{"formula": "Sb-substituted Mo(110) (one host atom replaced in the top layer)", "xc": "r2SCAN+rVV10 on rescaled rev-vdW-DF2 geometries", "remark": "the same calculation in rev-vdW-DF2 missed its lab check on pure metals", "ΔE_sub (Sb from SbH3(g) − 3/2 H2(g), Mo to Mo(s)) [eV]": -3.47, "E_seg (vs. equivalent site 4.4 Å deep, negative when this site is preferred) [eV]": -2.78}
{"formula": "Ag substituting for one Ru atom at a depth of 2.2 Å in Ru/Si-terminated RuSi(110) (CsCl structure)", "xc": "BEEF-vdW on rescaled rev-vdW-DF2 geometries", "remark": "the same calculation in rev-vdW-DF2 missed its lab check on pure metals", "E_f(Ag_Ru) with respect to solid Ag and Ru [eV]": 2.68}
{"formula": "Pt in place of one Al atom 2.8 Å below the Al-terminated RuAl(100) surface", "xc": "r2SCAN+rVV10 on rescaled rev-vdW-DF2 geometries", "remark": "the same calculation in rev-vdW-DF2 missed its lab check on pure metals", "E_f(Pt_Al) with respect to solid Pt and Al [eV]": 1.83, "E_seg (vs. equivalent site 5.8 Å deep, negative when this site is preferred) [eV]": -0.17}
{"formula": "substitutional Ta at the Ti site 1.0 Å below the Si-terminated C54-TiSi2(111) surface", "case": "unit cell with a < b < c", "xc": "r2SCAN+rVV10 on rescaled rev-vdW-DF2 geometries", "remark": "the same calculation in rev-vdW-DF2 missed its lab check on pure metals; the clean surface is partly reconstructed", "E_f(Ta_Ti) with respect to solid Ta and Ti [eV]": 0.45, "E_seg (vs. equivalent site 4.7 Å deep, negative when this site is preferred) [eV]": 0.19}
{"formula": "W-substituted Mo3Si(110) (Si-terminated, one Si → W, site depth 3.2 Å)", "xc": "RPBE on rescaled rev-vdW-DF2 geometries", "remark": "the same calculation in rev-vdW-DF2 missed its lab check on pure metals", "E_f(W_Si) with respect to solid W and Si [eV]": 2.04}
{"formula": "F in place of one Si atom in the top plane of the Mo/Si-terminated tetragonal MoSi2(110) surface", "case": "structural relaxation displaces fluorine from the site", "xc": "rev-vdW-DF2", "remark": "this method missed its lab check on pure metals", "E_sub (F from HF(g) − ½H2(g), Si to Si(s)) [eV]": 0.07, "E_seg (vs. equivalent site 4.5 Å deep, negative when this site is preferred) [eV]": -3.23}
{"formula": "substitutional S at the Ni site 0.3 Å below the Ni/Si-terminated NiSi(111) surface", "case": "shortest axis b, longest axis c, sulfur relaxes out of the lattice site", "xc": "BEEF-vdW on rescaled rev-vdW-DF2 geometries", "remark": "the same calculation in rev-vdW-DF2 missed its lab check on pure metals", "E_sub (S vs. H2S(g) − H2(g), Ni vs. FM solid Ni) [eV]": -0.08, "E_seg (vs. equivalent site 4.0 Å deep, negative when this site is preferred) [eV]": -3.17}
{"formula": "H_Cu defect 4.1 Å below the Cu(111) surface", "case": "H sits at the side of the vacancy, whose formation is included", "xc": "BEEF-vdW on rescaled rev-vdW-DF2 geometries", "remark": "the same calculation in rev-vdW-DF2 missed its lab check on pure metals", "substitution energy (H taken from gaseous ½ H2, Cu returned to solid Cu) [eV]": 1.37}
{"formula": "Si in place of one Ru atom in the top plane of the Ru(10-11) surface", "xc": "r2SCAN+rVV10 on rescaled rev-vdW-DF2 geometries", "remark": "the same calculation in rev-vdW-DF2 missed its lab check on pure metals", "E_f(Si_Ru) with respect to solid Si and Ru [eV]": -1.94, "E_seg (vs. equivalent site 4.4 Å deep, negative when this site is preferred) [eV]": -1.51}
{"formula": "P_Al in IrAl(110) (top surface layer, Al/Ir-terminated)", "xc": "r2SCAN+rVV10 on rescaled rev-vdW-DF2 geometries", "remark": "the same calculation in rev-vdW-DF2 missed its lab check on pure metals", "ΔE_sub (P from PH3(g) − 3/2 H2(g), Al to Al(s)) [eV]": 0.91, "E_seg (vs. equivalent site 4.4 Å deep, negative when this site is preferred) [eV]": -2.01}
{"formula": "Hf in place of one Si atom in the top plane of the Si-terminated PtSi(011) surface", "case": "axes b < a < c", "xc": "RPBE on rescaled rev-vdW-DF2 geometries", "remark": "the same calculation in rev-vdW-DF2 missed its lab check on pure metals", "E_f(Hf_Si) with respect to solid Hf and Si [eV]": 0.37, "E_seg (vs. equivalent site 5.1 Å deep, negative when this site is preferred) [eV]": 0.20}
{"formula": "C in place of one Si atom in the top plane of the Si-terminated MnP-type RhSi(011) surface", "case": "shortest axis b, longest axis c", "xc": "RPBE on rescaled rev-vdW-DF2 geometries", "remark": "the same calculation in rev-vdW-DF2 missed its lab check on pure metals", "substitutional defect formation energy (μ_C from gaseous CH4 minus 2 H2, μ_Si from bulk solid Si) [eV]": 4.36, "E_seg (vs. equivalent site 4.2 Å deep, negative when this site is preferred) [eV]": -0.95}